Crystal  Symmetry  Functional  Result
AgZr₄Hf  P4/mmm, #123  r2SCAN  V/N 22.0 Å^3/atom
CoAsTe  P2₁/c, #14  r2SCAN  shear modulus 83.4 GPa; modulus of elasticity in tension 201 GPa; Poisson ratio (ν) 0.20; D_calc 7.85 g/cm3; bulk modulus (K) 112 GPa; Ranganathan–Ostoja-Starzewski anisotropy index 0.35